DFT results

Q: What does hybrid DFT (HSE06) give for a Ge dopant on an Al site (Ge_Al) in InAl7N8 (space group Cm, No. 8) (ordered-alloy cell, site 4b, N coordination number 4, mean interatomic distance to these N atoms 1.89 Å) (remark: a lower state may be missing; a further charge may be stable; this method missed its lab check)?
A: The highest stable charge is 1 e and the lowest stable charge is 0.00 e.